Simulation summary

MgPb7SeS7 [Cm]; PET-OMAD-S (machine-learned potential); transverse acoustic velocity vT in polycrystalline form: 1.854 km/s; elastic Debye temperature θD: 210.3 K
Co1 Fe2 Ni5 Pt1 [Cm]; EAM (force field); transverse acoustic velocity vT in polycrystalline form: 2.389 km/s; elastic Debye temperature θD: 356.7 K
ordered MgHfSb0.25As0.75 [Amm2]; PET-OMat-S (machine-learned potential); transverse acoustic velocity vT in polycrystalline form: 2.005 km/s; elastic Debye temperature θD: 241.6 K
Ti6Al2PN [C2/m]; hybrid DFT (HSE06); transverse acoustic velocity vT in polycrystalline form: 4.577 km/s; elastic Debye temperature θD: 612.4 K